{"compound": "Mo", "space_group": "Im-3m", "system": "Ta-H pair (Ta on Mo's site and interstitial H), 108-site supercell, 2.85 Å apart, sharing 2 host neighbours, H beside 4 Mo", "method": "PBEsol on rescaled r2SCAN geometries", "remark": "not checked against measurements", "Eb (positive if bound) [eV]": 0.050}
{"compound": "Ru", "space_group": "P63/mmc, No. 194", "system": "Cu_Ru-C_i pair, 96-site supercell, pair separation 3.31 Å, 3 common host neighbors, C coordinated by 6 Ru", "method": "PBEsol on rescaled r2SCAN geometries", "remark": "not checked against measurements", "Eb (positive if bound) [eV]": 0.156}
{"compound": "Ir", "space_group": "Fm-3m, No. 225", "system": "off-center O_Ir paired with off-center S_Ir, 108 sites, O–S distance 5.41 Å, site-to-site distance 4.72 Å, zero shared host neighbours, O 3-fold and S 4-fold coordinated by Ir", "method": "r²SCAN", "remark": "this method missed its lab check on indium's pairs in Cu and Ag; may include binding to the vacancies beside the guests", "Eb (positive if bound) [eV]": 0.035}
{"compound": "Cu", "space_group": "Fm-3m, No. 225", "system": "Ni-Cl complex formed by replacing two Cu atoms with one Ni and one Cl, supercell, N_sites = 108", "method": "RPBE on rescaled r2SCAN geometries", "remark": "the same calculation in r2SCAN missed its lab check on indium's pairs in Cu and Ag", "binding energy (most stable structure identified, positive for attraction and negative for repulsion) [eV]": 0.009}